The reaction O-H* + O-Ta(NMe2)4* → (O)2Ta(NMe2)3* + HNMe2 (later ligand exchange; following O-H* + Ta(NMe2)5 → O-Ta(NMe2)4* + HNMe2; the grafted Ta is bonded to one O of the surface) on α-Al2O3(0001) bearing 15.3 bridging OH per nm² (hydroxylated) (1.37 nm² supercell) was studied in rev-vdW-DF2//r2SCAN+rVV10 (remark: not checked against measurements), where its energy of reaction including desorption of the gaseous product equals -0.44 eV, its best-site reaction energy to the separated products equals -0.69 eV, its ΔE to the adsorbed products (before desorption) equals -0.73 eV and its desorption energy of the gaseous byproduct equals 0.28 eV. Within rev-vdW-DF2, the reaction Ta(NH)I3* → Ta(HI)NI2* on N-terminated ε-TaN(10-11) (remark: this method puts whole depositions too far uphill; a pose with a barely broken bond is lower) is found to have a ΔE of reaction with adsorbates at infinite separation of 0.59 eV. The reaction Si-N + H2 → Si-H + H-N of one molecule with one Si-N bond in amorphous Hf2Si2O5N2 (lowest found in a search over such bonds) was studied in rev-vdW-DF2 on r2SCAN+rVV10 geometries (remark: the same calculation in r2SCAN+rVV10 missed its lab check on reaction energies; a learned potential made the glass; the search is unsure in glasses with a metal), where its ΔEr with respect to the isolated gas molecule and the empty glass host (exothermic if < 0) equals -1.08 eV. the reaction cyclo[CH(SiH2)CHCHCHCH]* → cyclo[CH(SiH)CHCHCHCH]* + H* on Si/Ti-terminated C54-TiSi2(131) (axes a < b < c) was studied in RPBE//rev-vdW-DF2 (remark: not checked against measurements; an adsorbate has partly split), where its ΔE of reaction with adsorbates at infinite separation equals -0.45 eV.